Computed values

Neutral S_Pb (site 1 of 3) in Pb₃Cd₃S₅Se [#1] (24-atom host supercell) was studied in DFT (r2SCAN), where its mean outward relaxation of the nearest neighbours around the defect equals -0.022 angstrom and its max. displacement of host atoms equals 0.345 angstrom.